First-principles data

Within SevenNet-0 (machine-learned potential), Be1 Ca1 H1 N1 in P3m1, trigonal is found to have a C44 of 42.75 GPa, a ν_VRH of 0.301, a longitudinal sound velocity vl (polycrystalline) of 7.006 km s⁻¹, a speed of sound (shear waves, polycrystal) of 3.736 km s⁻¹ and a ΘD (elastic) of 571.6 K.
Er1 Rb1 S2 in P63/mmc, hexagonal was studied in PET-OMat-S (machine-learned potential), where its C44 equals 23.30 GPa, its ν_VRH equals 0.242, its longitudinal sound velocity vl (polycrystalline) equals 4.011 km s⁻¹, its speed of sound (shear waves, polycrystal) equals 2.339 km s⁻¹ and its ΘD (elastic) equals 257.1 K.